revPBE0 run on Cs2Ga2BiAsO (Cm) finished: mean atomic volume = 31.2 Å^3/atom
HSE06 run on Ca2MgZnGa4Al2 (C222) finished: mean atomic volume = 20.4 Å^3/atom
r2SCAN run on Ag5Cu3 (P4/mmm), uniaxial [110] strain of -0.75% finished: mean atomic volume = 15.1 Å^3/atom
vdW-DF-cx run on Mg2HfS3O (Cm) finished: mean atomic volume = 20.1 Å^3/atom
MS-PBEl run on Hf3Co2Cu (P4/mmm) finished: mean atomic volume = 15.6 Å^3/atom
HISS run on Mg3Zn2Sn (P4/mmm) finished: mean atomic volume = 19.8 Å^3/atom
r2SCAN+SOC run on Ca2AuSi (Fm-3m) finished: mean atomic volume = 23.2 Å^3/atom
r2SCAN run on TaHfCN (R3m) finished: mean atomic volume = 11.4 Å^3/atom